DFT results

At the PBEsol+D3 level, ordered GaP0.5As0.5 in Pmn21, #31 shows an effective mass of electrons of 0.07 m₀.
According to RPBE, Al3As2P in I-4m2, #119 (remark: doubtful) has an effective mass of electrons of 0.34 m₀.
At the PBEsol level, AlO3Sc in R-3c, #167 (at 10 GPa) shows an effective mass of electrons of 2.04 m₀.
According to PBE, BiF6Tl3 in Fm-3m, #225 (at 0.5 GPa) has an effective mass of electrons of 0.83 m₀.